{"compound": "TaBaO3", "space_group": "Pm-3m", "method": "r2SCAN+rVV10", "enthalpy of formation [eV per atom]": -3.2}
{"compound": "SnScTe", "space_group": "P4/nmm", "method": "r2SCAN, intrinsic part, bands filled at 300 K", "r2SCAN SHC [ħ/e S/cm]": -12, "r2SCAN spin Hall conductivity with spin polarization parallel to the spin current [ħ/e S/cm]": 138}